We ran PBEsol on Mo4AlS8 in F-43m (at 4.5 GPa) (remark: doubtful: the smearing may have much effect on the result) and found that its magnetic moment per atom is 0.00 Bohr magnetons per atom.
When luzonite-type Ga0.75Al0.25As (+2.4% biaxial strain in the (001) plane, other dimensions held) is calculated with HSE06+D3(BJ)-ATM, the calculated minimum vertical band gap is 1.175 eV. In the lab, Ga0.75Al0.25As (alloy, F-43m) shows a band gap of 1.81 eV (film, 300 K, direct, reflectivity).
We ran revPBE on SrCdAsI in Pmm2 and found that its calculated band gap E_g is 1.01 eV.
When ScZnAlO4 in R3m (-2.4% biaxial strain in the (0001) plane) is calculated with r2SCAN (remark: doubtful), the m_h* (harmonic average over directions) is 1.836 m₀.